Simulation summary

r2SCAN gives monoclinic HfAgAu4 [No. 12] a Hf 5d PDOS at EF (states/eV/Hf atom) of 1.30, an Ag 4d PDOS at EF (states/eV/Ag atom) of 0.091 and an Au 5d PDOS at EF (states/eV/Au atom) of 0.082.

r2SCAN predicts that rhombohedral La4Pt3 [No. 167] has a La 5d PDOS at EF (states/eV/La atom) of 1.02, a La 4f PDOS at EF (states/eV/La atom) of 0.11 and a Pt 5d PDOS at EF (states/eV/Pt atom) of 0.097.

r2SCAN gives orthorhombic La3PtGa3 [No. 44] a La 5d PDOS at EF (states/eV/La atom) of 1.12, a La 4f PDOS at EF (states/eV/La atom) of 0.11, a Pt 5d PDOS at EF (states/eV/Pt atom) of 0.39, a Ga 4s PDOS at EF (states/eV/Ga atom) of 0.025 and a Ga 4p PDOS at EF (states/eV/Ga atom) of 0.71.

r2SCAN predicts that tetragonal VPd6Ga [No. 123] has a V 3d PDOS at EF (states/eV/V atom) of 1.06, a Pd 4d PDOS at EF (states/eV/Pd atom) of 0.53, a Ga 4s PDOS at EF (states/eV/Ga atom) of 0.036 and a Ga 4p PDOS at EF (states/eV/Ga atom) of 0.097.